At the r2SCAN level, Zn3Ag4 (P6/mmm, #191) shows a width of hyperbolic range of 0.00 eV and a mean interband ε2 from 800 to 2500 nm of 18.
At the r2SCAN level, Al3MgY2 (P6_3/mmc, #194) shows a width of hyperbolic range of 0.00 eV and a mean interband ε2 from 800 to 2500 nm of 32.
According to r2SCAN, Zn4Rh3Mg (P4/mmm, #123) has a width of hyperbolic range of 0.00 eV and a mean interband ε2 from 800 to 2500 nm of 27.
According to r2SCAN, Ni7B3 (P6_3mc, #186) has a width of hyperbolic range of 0.00 eV and a mean interband ε2 from 800 to 2500 nm of 48.
At the r2SCAN level, Ca3Cu2Ga4 (C2/m) shows a width of hyperbolic range of 0.00 eV and a mean interband ε2 from 800 to 2500 nm of 33.
According to r2SCAN, Zn8Ni4Y (I4/mmm, #139) has a width of hyperbolic range of 0.00 eV and a mean interband ε2 from 800 to 2500 nm of 30.
At the r2SCAN level, Y5ZrAs6 (C2/m) shows a width of hyperbolic range of 0.00 eV and a mean interband ε2 from 800 to 2500 nm of 3.8.
According to r2SCAN, AlMnPt2 (P4/mmm, #123) has a width of hyperbolic range of 0.00 eV and a mean interband ε2 from 800 to 2500 nm of 41.
According to r2SCAN+rVV10, InGaTe (P3m1) has a width of hyperbolic range of 0.00 eV and a mean interband ε2 from 800 to 2500 nm of 22.
At the r2SCAN level, In2LaBa (P4/mmm, #123) shows a width of hyperbolic range of 0.00 eV and a mean interband ε2 from 800 to 2500 nm of 25.
According to r2SCAN, Au2Mg3Ge (P4/mmm, #123) has a width of hyperbolic range of 0.00 eV and a mean interband ε2 from 800 to 2500 nm of 38.
According to r2SCAN, Sn2Al2Ba3 (Immm, #71) has a width of hyperbolic range of 0.19 eV and a mean interband ε2 from 800 to 2500 nm of 9.3.
At the r2SCAN level, Zn6AgPt (P-6m2, #187) shows a width of hyperbolic range of 0.00 eV and a mean interband ε2 from 800 to 2500 nm of 28.
According to r2SCAN, AlPtSr2 (Amm2, #38) has a width of hyperbolic range of 0.00 eV and a mean interband ε2 from 800 to 2500 nm of 26.
At the r2SCAN level, InAu2Mg3 (P4/mmm, #123) shows a width of hyperbolic range of 0.00 eV and a mean interband ε2 from 800 to 2500 nm of 51.
According to r2SCAN, CuPd2Zr3 (P4/mmm, #123) has a width of hyperbolic range of 0.00 eV and a mean interband ε2 from 800 to 2500 nm of 45.
At the r2SCAN level, Au2AgNb (P4/mmm, #123) shows a width of hyperbolic range of 0.00 eV and a mean interband ε2 from 800 to 2500 nm of 35.
At the r2SCAN level, Gd2OsIrP2O2 (P-4m2) shows a width of hyperbolic range of 0.56 eV and a mean interband ε2 from 800 to 2500 nm of 0.96.
According to r2SCAN, SnPt2Tm (P6_3/mmc, #194) has a width of hyperbolic range of 0.00 eV and a mean interband ε2 from 800 to 2500 nm of 26.
According to r2SCAN, shandite-type Ni3Sn2S2 (R-3m) has a width of hyperbolic range of 0.00 eV and a mean interband ε2 from 800 to 2500 nm of 30.
According to r2SCAN, MoSc3 (Pnma, #62) has a width of hyperbolic range of 0.00 eV and a mean interband ε2 from 800 to 2500 nm of 44.
At the r2SCAN level, ZnAl4 (I4/m) shows a width of hyperbolic range of 0.00 eV and a mean interband ε2 from 800 to 2500 nm of 39.
At the r2SCAN level, RhFeTa2 (P4/mmm, #123) shows a width of hyperbolic range of 0.00 eV and a mean interband ε2 from 800 to 2500 nm of 47.
According to r2SCAN+rVV10, CoNiSe4 (P2/m, #10) has a width of hyperbolic range of 0.00 eV and a mean interband ε2 from 800 to 2500 nm of 28.